α-cristobalite SiO2(101) with 4.9 Si-H per nm², etch step (*O)3SiH + H2O(g) → (*O)3Si(OH) + H2(g) (H2O replacing H), A_cell = 1.63 nm²
functional: transition-state theory on RPBE//r2SCAN+rVV10
remark: r2SCAN+rVV10 missed its lab check on barriers
log10(r/s⁻¹) for barrier crossing per vacant site from the gas at 1 Torr and 25 °C: -26.6
log10(r/s⁻¹) for barrier crossing per vacant site from the gas at 1 Torr and 250 °C: -14.3
log10(r/s⁻¹) for barrier crossing per vacant site from the gas at 1 Torr and 600 °C: -7.6

otherwise H-covered Si(001)-2×1, reaction GeH3Cl(g) → GeH3* + Cl* (dissociative adsorption) at the two atoms of one dimer (bare Si and bare Si), 2.36 nm² cell
functional: transition-state theory on rev-vdW-DF2//r2SCAN+rVV10
remark: r2SCAN+rVV10 missed its lab check on barriers
log10(r/s⁻¹) per free site from the gas at 1 Torr and 400 °C: 4.5
log10(r/s⁻¹) per free site from the gas at 1 Torr and 600 °C: 4.0
log10(r/s⁻¹) per free site from the gas at 1 Torr and 800 °C: 3.7
log10(r/s⁻¹) per free site from the gas at 1 Torr and 1000 °C: 3.5
common logarithm of the rate coefficient in s⁻¹ for reaction from the adsorbed state at T = 400 °C: 11.5
common logarithm of the rate coefficient in s⁻¹ for reaction from the adsorbed state at T = 600 °C: 11.7